Calculated properties

Rb4AuI2Cl (P-1); DFT-r2SCAN; ΔH_f: -1.52 eV atom⁻¹
In1 Lu1 S3 (Cmc21); r²SCAN+D3(BJ); ΔH_f: -1.58 eV atom⁻¹
C5 Mo1 Nb1 Si3 (R3m); DFT-r2SCAN; ΔH_f: 0.05 eV atom⁻¹
Cd1 F6 Rh1 (P-31c); DFT-r2SCAN; ΔH_f: -2.01 eV atom⁻¹